Computed values

formula	symmetry	functional	remark	heat of formation [eV atom⁻¹]
tetragonal ReMn5Pt2	P4/mmm	DFT (PBE)	-	-0.16
monoclinic Ge4WZrO8	P2/m	RPBE	doubtful: it includes the strain energy of another functional's geometry	-1.51
monoclinic NbMoSe4	Cm	r²SCAN+rVV10	-	-0.86
orthorhombic KBiTi2O6	Pmm2	RPBE	doubtful: it includes the strain energy of another functional's geometry	-2.28
orthorhombic TiSnO4	Pnc2	rSCAN	-	-2.62
cubic Sr3VO4	Pm-3m	DFT (PBEsol)	-	-2.30
Bi2RuFeO6	Cm	DFT (PBE)	-	-1.01
rhombohedral BePbSTe	R3m	rev-vdW-DF2	-	-0.53